Computed values

rev-vdW-DF2 predicts that the bond-breaking step HCHO* → HCO* + hydrogen adatom on molybdenum (110) with a preadsorbed CH2CHCH2 density of 2.7 nm⁻² (periodic surface cell of 1.12 square nanometres) (remark: not checked against measurements) has a reaction energy for separately adsorbed reactants and products of -0.62 eV.
RPBE//rev-vdW-DF2 gives the reaction Rh(CH3C(O)CHC(CH2)O)* → Rh* + CH3C(O)CHC(CH2)O* on Rh(100) (remark: this method puts whole depositions too far uphill) a reaction energy for separately adsorbed reactants and products of 0.17 eV.
rev-vdW-DF2 gives Ta(CH3O)4N* decomposition to Ta(CH3O)3N* and CH3O* over the N-terminated (10-11) facet of epsilon-TaN (remark: this method puts whole depositions too far uphill) a reaction energy for separately adsorbed reactants and products of -1.19 eV.
r²SCAN+rVV10//rev-vdW-DF2 gives the dissociation of adsorbed Rh(CO)2 into adsorbed Rh(CO) and CO on the Al/Rh-terminated RhAl(110) surface bearing 5.9 Al(CH3) per nm² (periodic surface cell of 1.01 square nanometres) (remark: this method puts whole depositions too far uphill; the layer rearranges into a higher form than its reference, and a lower one may exist) a reaction energy for separately adsorbed reactants and products of -0.75 eV.
RPBE//rev-vdW-DF2 predicts that the reaction Hf(NH2)CpCl* → HfCpCl* + NH2* on Hf/N-terminated HfN(100) (remark: this method puts whole depositions too far uphill) has a reaction energy for separately adsorbed reactants and products of 0.57 eV.
rev-vdW-DF2 gives the reaction ZrCp2Cl2* + AlH3* → ZrCp2Cl* + AlH3Cl* on Al-terminated D023-ZrAl3(110) (remark: this method puts whole depositions too far uphill) a reaction energy for separately adsorbed reactants and products of -0.20 eV.
RPBE//rev-vdW-DF2 predicts that the surface step NH3* + O* → NH2* + OH* on the Mo/Si-terminated (110) surface of tetragonal MoSi2 (remark: not checked against measurements) has a reaction energy for separately adsorbed reactants and products of 0.54 eV.
rev-vdW-DF2 gives the WO(C2H5)Cl3* + H* → WOCl3* + C2H6* step on the (110) surface of W (remark: this method puts whole depositions too far uphill) a reaction energy for separately adsorbed reactants and products of -0.20 eV.
rev-vdW-DF2 predicts that the dissociation of adsorbed CH2NH into adsorbed CH2 and NH on the Al-terminated NiAl(100) surface (remark: not checked against measurements) has a reaction energy for separately adsorbed reactants and products of -0.41 eV.
r²SCAN+rVV10//rev-vdW-DF2 gives release of N,N'-dimethylacetamidinate from adsorbed Al(Me-amd)(C2H5)2 as Me-amd*, leaving Al(C2H5)2*, on Al/Ru-terminated RuAl(110) (Me-amd: N,N'-dimethylacetamidinate) (remark: this method puts whole depositions too far uphill; the slab's lower magnetic state isn't used) a reaction energy for separately adsorbed reactants and products of 0.08 eV.
rev-vdW-DF2 on r²SCAN+rVV10 geometries predicts that the reaction Si-O + HBr → Si-Br + H-O of one molecule with one Si-O bond in amorphous SiOCN with 11% H (modelled as Si40O40N18C10H14) (at one 1.67 Å bond picked for a low product, with the attacked Si bonded to 3 O and 1 C, and the leaving O to 2 Si at an angle of 153° to the bond) (remark: the same calculation in r2SCAN+rVV10 missed its lab check on reaction energies; the glass is a bond-switching model) has a reaction energy relative to the gas-phase molecule and the pristine glass (negative = exothermic) of -0.09 eV.
r²SCAN+rVV10//rev-vdW-DF2 gives the reaction Co(cyclo[C(CHCH3)CHCHCHCH])(EtCp)* → Co(EtCp)* + cyclo[C(CHCH3)CHCHCHCH]* on Co(0001) (remark: this method puts whole depositions too far uphill; its magnetic state may differ from rev-vdW-DF2's; an adsorbate's ring lies on the surface, and has nearly left its metal) a reaction energy for separately adsorbed reactants and products of -0.68 eV.
RPBE//rev-vdW-DF2 predicts that the reaction Ir(MeCp)(chd)* + O* → Ir(MeCp)* + cyclo[CH(O)CHCH2CH2CHCH]* on Ir(100) (chd: 1,3-cyclohexadiene) (remark: this method puts whole depositions too far uphill; an adsorbate's ring lies on the surface, and has nearly left its metal) has a reaction energy for separately adsorbed reactants and products of -0.99 eV.
RPBE//r²SCAN+rVV10 gives the reaction GaCH3* → Ga* + CH3* (decomposition of an adsorbed fragment; the group's CH3 moves to a surface Ge atom that is bonded to its site) bridging neighbouring atoms of two dimers in one row (Si and Si) on otherwise clean pseudomorphic Si0.5Ge0.5(001)-2×1 on Si (−2.0% in-plane strain) (2.36 nm² simulation cell) (remark: not checked against measurements; one random arrangement of the alloy; the reference surface relaxed to a lower form) a reaction energy, E(products) − E(reactants) of -0.43 eV.
HSE06-D3(BJ)//r²SCAN+rVV10 predicts that the etch step SF4(g) → 2 F (each on 1 In) + SF2 (on 1 P) (SF4 breaking its S-F bond) on bare InP(110) (1.47 nm² cell) (remark: not checked against measurements) has an energy change from the separated reactants to the product of -1.35 eV.
RPBE//rev-vdW-DF2 gives CHCHCHCHC* → CHCHC* + C2H2* on the Si-terminated ZrSi2(021) surface (c < a < b) (remark: not checked against measurements) a reaction energy for separately adsorbed reactants and products of -0.32 eV.